Formula & Symmetry & Method & Elastic shear modulus [GPa] & Young's modulus [GPa] \\
\hline
lithium radium europium hydride Li2RaEuH6 & P4/mmm & r²SCAN & 42.1 & 94 \\
bismuth iron oxide BiFeO3 & Pbam & r²SCAN+U & 52.4 & 133 \\
TaReB & Cmcm & PBE & 178 & 449 \\
Al3BC & P63/mmc & r²SCAN & 96 & 235 \\
niobium osmium boride Nb2OsB2 & P4/mbm & r²SCAN & 174 & 436 \\
titanium iron cobalt germanide TiFeCoGe & P4/nmm & r²SCAN & 105 & 262 \\
clinopyroxene ZnSiO3 & - & r²SCAN & 52 & 130 \\
magnesium vanadium oxide MgV2O4 & I41/a & r²SCAN+U & 71 & 187 \\